Calculated properties

With LAK on r2SCAN geometries, we obtain for a Zn atom (bonded to 5 O; 2.81 Å from the defect) at an O vacancy holding one H (charge -1; as H on metal; the missing O was bonded to 3 In and 1 Zn; nearest metals Zn at 1.7 Å, In at 2.0 Å, In at 2.3 Å, In at 2.3 Å and Zn at 3.0 Å) in InGaZnO₄ in the amorphous phase (remark: such values missed their lab check; a learned potential made the glass; it may ionize in a larger cell; metals trap two of the electrons, and in HSE06 such forms are almost never as stable as charge +1) a C_Q(⁶⁷Zn) of 25.6 MHz.